Compound, System, Theory, Remark, Result
bare (110) face of RuAl, "C atom (in C2H6Si; bonded to 3 H and Si; one of 2 alike) of reacted SiMe2Cl2 (split into C2H6Si (on Ru) and 2 × Cl (on Al and Ru)), adsorption density 1.00 nm⁻²", RPBE ΔSCF on r2SCAN+rVV10 geometries, not checked against measurements; other products may be lower, "core-level C 1s binding-energy shift (relative to C bonded to 3 H and Si in gaseous SiMe2Cl2, after adding the adsorbate-free surface's work function) -2.39 eV"
hydroxylated m-HfO2(-111) with terminal and bridging OH coverages of 2.3 and 2.3 nm⁻², "C atom (in C13H17Hf; bonded to 3 C and Hf; one of 2 alike) of the adsorbed product of the step O-H* + Hf(MeCp)2Me(OMe) → O-Hf(MeCp)2Me* + MeOH, adsorption density 0.76 nm⁻²", r2SCAN ΔSCF on r2SCAN+rVV10 geometries, not checked against measurements; the product may have lower forms, core-level C 1s binding-energy shift (relative to C bonded to 3 C and Hf in gaseous Hf(MeCp)2Me(OMe)) -0.37 eV; initial-state part of the C 1s shift (relative to C bonded to 3 C and Hf in gaseous Hf(MeCp)2Me(OMe)) 0.54 eV; final-state (screening) part of the C 1s shift (relative to C bonded to 3 C and Hf in gaseous Hf(MeCp)2Me(OMe)) -0.91 eV
(101)-oriented α-cristobalite SiO2 with 4.9 × 10¹⁴ surface NH2 groups/cm², "C atom (in C9H24HfN3; bonded to 3 H and C; one of 3 alike) of the adsorbed product of the step N-H* + Hf(NEtMe)4 → N-Hf(NEtMe)3* + HNEtMe, adsorption density 0.61 nm⁻²", PBEsol ΔSCF on r2SCAN+rVV10 geometries, "not checked against measurements; one of several forms of this termination; the surface is metastable, as it has a lower form; the product may have lower forms", "C 1s photoelectron peak shift on the binding-energy scale, taking C bonded to 3 H and one C in vapor-phase TEMAH as zero -1.14 eV"
O(2×2)/Ru(0001) surface with hcp-site O at 1/4 ML coverage, "C atom (bonded to 2 H, N and C; one of 2 alike) of intact adsorbed SiMe3(NEt2), adsorption density 0.99 nm⁻²", PBEsol ΔSCF on r2SCAN+rVV10 geometries, not checked against measurements, "core-level C 1s binding-energy shift (relative to C bonded to 2 H, N and C in gaseous SiMe3(NEt2), after adding the adsorbate-free surface's work function) -0.59 eV"